Within VASP (PBEsol), Cu2O (dopant: Mg, doping density: 10^15/cm³, growth: 1100 °C at anion share 0) is found to have an acceptor level measured from the valence-band edge of 0.145 eV.